transition-state theory on rev-vdW-DF2//r2SCAN+rVV10 (no better than guessing on published processes) gives the initial uptake of RuO4 after the inhibitor thiophene (100 Pa; a layer with a one-molecule gap in each cell wherever it stays) on bare Ru(0001) vs. methylated a-SiO2 as a SiOCH model (2.8 nm⁻² Si-CH3, 1.4 nm⁻² OH) (10 Pa precursor partial pressure) (remark: this method missed its lab check on sticking probabilities; first steps on ideal surfaces, not a film's selectivity; one patch of a glass that a learned potential made; the slab may have a lower form; this approach missed its lab check on selectivity; uptake on Ru(0001) may be too high; uptake on SiOCH may be too low) a decadic logarithm of the uptake rate ratio r(Ru(0001))/r(SiOCH) at 150 °C of 13.8, a decadic logarithm of the uptake rate ratio r(Ru(0001))/r(SiOCH) at 250 °C of 11.9 and a decadic logarithm of the uptake rate ratio r(Ru(0001))/r(SiOCH) at 350 °C of 10.6.